PET-OMAD-S (machine-learned potential) gives Al7P6Sb (Cm) a formation enthalpy of -0.48 eV per atom. DFT-LDA gives W2Ru6SiGe3 (I4mm) (remark: doubtful: it includes the strain energy of another functional's geometry) a formation enthalpy of -0.21 eV per atom.